First-principles data

| Compound | Case | Functional | Remark | Result |
|---|---|---|---|---|
| silanol-terminated SiO2(101) in the α-cristobalite structure, α_OH = 4.9 OH/nm² (single silanols only) | reaction O-HfCl3* + OH → O-HfCl2(OH)* + Cl (ligand's substitution by a radical; following O-H* + HfCl4 → O-HfCl3* + HCl; the grafted Hf is bonded to one O and one OH of the surface), 1.63 nm² cell | HSE06-D3(BJ)//r2SCAN+rVV10 | not checked against measurements; a lower path may exist; an electron probably moves on adsorption; the saddle may be that of another motion; the surface has already gained unpaired spins | barrier height referenced to the adsorbed state 0.56 eV; energetic span of the reaction path, desorption included (largest rise from any state to a later one) 0.82 eV |
| Si(100)-(2×1), with one H on each dimer atom | reaction Si-H* + GeCl4 → Si-GeCl3* + HCl, 1.18 nm² cell | optB88-vdW//r2SCAN+rVV10 | r2SCAN+rVV10 missed its lab check on barriers; other bonds change too | surface reaction barrier starting from the adsorbed state 1.49 eV; E_TS relative to the separated reactants 1.04 eV |